First-principles data

Task: estimate the r²SCAN result for HfIrPtZn (I-4m2).
Answer: number of electrons in occupied 3d states per Zn atom 9.9 and barycentre of the filled part of the Zn 3d band referenced to the Fermi energy -7.52 eV

Q: What does r²SCAN give for Ti5MoNi4 (P4/mmm)?
A: The logarithmic derivative of the magnetic moment with respect to volume is 2.48 and the hydrostatic bulk modulus is 167 GPa.